rhombohedral La$_9$AlGe$_3$S$_{21}$ [R3] by r2SCAN meta-GGA => avg. Bader vol. (La) 20.8 Å3, avg. Bader vol. (Al) 5.0 Å3, avg. Bader vol. (Ge) 12.1 Å3, avg. Bader vol. (S) 27.9 Å3
RaAuF6 [P-1] by r2SCAN meta-GGA => avg. Bader vol. (Ra) 26.6 Å3, avg. Bader vol. (Au) 13.1 Å3, avg. Bader vol. (F) 14.0 Å3
tetragonal La$_2$Ni$_2$Sb [P4/mbm] by r2SCAN meta-GGA => avg. Bader vol. (La) 22.1 Å3, avg. Bader vol. (Ni) 18.4 Å3, avg. Bader vol. (Sb) 30.9 Å3
tetragonal Cs$_2$AcPu$_2$O$_7$ [I4/mmm] by r²SCAN+U => avg. Bader vol. (Cs) 34.8 Å3, avg. Bader vol. (Ac) 21.7 Å3, avg. Bader vol. (Pu) 15.6 Å3, avg. Bader vol. (O) 15.1 Å3
monoclinic Ca$_2$NpN$_3$ [C2/m] by r2SCAN meta-GGA => avg. Bader vol. (Ca) 12.3 Å3, avg. Bader vol. (Np) 16.1 Å3, avg. Bader vol. (N) 16.0 Å3
NiPdAlF6 [C2/c] by r²SCAN+U => avg. Bader vol. (Ni) 9.1 Å3, avg. Bader vol. (Pd) 21.1 Å3, avg. Bader vol. (Al) 3.0 Å3, avg. Bader vol. (F) 13.7 Å3
tetragonal La$_4$MgAg$_5$ [P4/mmm] by r2SCAN meta-GGA => avg. Bader vol. (La) 24.7 Å3, avg. Bader vol. (Mg) 8.2 Å3, avg. Bader vol. (Ag) 30.4 Å3
GaSnCl3 [R-3] by r²SCAN+rVV10 => avg. Bader vol. (Ga) 24.0 Å3, avg. Bader vol. (Sn) 26.1 Å3, avg. Bader vol. (Cl) 29.9 Å3
hexagonal HfIr$_6$Si$_4$ [P$\bar{6}$m2] by r2SCAN meta-GGA => avg. Bader vol. (Hf) 13.4 Å3, avg. Bader vol. (Ir) 18.6 Å3, avg. Bader vol. (Si) 8.2 Å3
orthorhombic CsMg$_3$ZnP$_3$ [Pmm2] by r2SCAN meta-GGA => avg. Bader vol. (Cs) 38.7 Å3, avg. Bader vol. (Mg) 6.4 Å3, avg. Bader vol. (Zn) 16.6 Å3, avg. Bader vol. (P) 39.7 Å3
monoclinic C$_{16}$H$_{12}$O$_5$Zn [P2/c] by r²SCAN+rVV10 => avg. Bader vol. (Zn) 9.9 Å3, avg. Bader vol. (H) 5.6 Å3, avg. Bader vol. (C) 10.3 Å3, avg. Bader vol. (O) 16.0 Å3
SeF [P1] by r²SCAN+rVV10 => avg. Bader vol. (Se) 25.0 Å3, avg. Bader vol. (F) 15.5 Å3
triclinic C$_8$H$_{20}$N$_6$NiS$_2$ [P$\bar{1}$] by r²SCAN+rVV10 => avg. Bader vol. (Ni) 14.8 Å3, avg. Bader vol. (C) 8.3 Å3, avg. Bader vol. (N) 11.5 Å3, avg. Bader vol. (H) 6.0 Å3, avg. Bader vol. (S) 26.8 Å3
monoclinic La$_2$Ni [C2/m] by r2SCAN meta-GGA => avg. Bader vol. (La) 30.3 Å3, avg. Bader vol. (Ni) 24.0 Å3
tetragonal RbNiPS$_4$ [I4/mcm] by r²SCAN+rVV10 => avg. Bader vol. (Rb) 27.3 Å3, avg. Bader vol. (Ni) 16.4 Å3, avg. Bader vol. (P) 10.6 Å3, avg. Bader vol. (S) 31.2 Å3
orthorhombic CaIrGaAl$_3$ [Pmma] by r2SCAN meta-GGA => avg. Bader vol. (Ca) 13.9 Å3, avg. Bader vol. (Ir) 37.4 Å3, avg. Bader vol. (Ga) 21.1 Å3, avg. Bader vol. (Al) 12.7 Å3